Simulation summary

Q: What does DFT (r2SCAN) give for YGaCu2O4 in Imm2?
A: The harmonic mean of the directional hole effective masses is 3.722 mₑ and the E_mix (ref. YCuO2 and GaCuO2, both P63/mmc) is 92.82 meV per atom.

Task: estimate the hybrid DFT (HSE06) result for FrNaS in Cmcm.
Answer: harmonic mean of the directional hole effective masses 1.189 mₑ

Task: estimate the MS-PBEl result for Cs2Cd2SnTe4 in C2/m.
Answer: harmonic mean of the directional hole effective masses 0.863 mₑ

Q: What does DFT (LDA) give for SrCaZnN2 in I4mm (remark: doubtful)?
A: The harmonic mean of the directional hole effective masses is 0.714 mₑ.

Q: What does DFT-PBEsol give for ordered Cs0.2Rb0.8F in C2/m (remark: doubtful)?
A: The harmonic mean of the directional hole effective masses is 3.742 mₑ.

Q: What does DFT (r2SCAN) give for KIn2ClBr2 in I4/mmm?
A: The harmonic mean of the directional hole effective masses is 0.383 mₑ.

Task: estimate the r²SCAN-L result for a sheet of W2S3Te in C2/m (2 layers).
Answer: harmonic mean of the directional hole effective masses 0.768 mₑ

Q: What does GAM give for an ultrathin sheet of ordered HfS1.5Se0.5 in Pm (3-layer-thick film)?
A: The harmonic mean of the directional hole effective masses is 0.246 mₑ.